Computed values

LAK ΔSCF on r2SCAN geometries predicts that a Hf atom (bonded to 6 O at 1.98 to 2.28 Å; bonded to the added O; 3.0 Å into the amorphous HfO2 from the electrode's outer plane) at interstitial O (1.9 Å into the amorphous HfO2 from the electrode's outer plane) in a stack of a-HfO₂ between two TaN(001) contacts (4.8 extra O/nm²) (remark: atoms' shifts narrowly missed their lab check; one small model of the interface; the stack has a lower, rebuilt form; includes a wider rearrangement of the stack; a final state screened by an electron from the metal, up to 1 eV under the poorly screened one; the oxide's binding energies are probably too high) has a ΔE_B(Hf 4f) relative to HfF₄ vapor (solid referred to the Fermi level, vapor to the vacuum level) of -8.02 eV.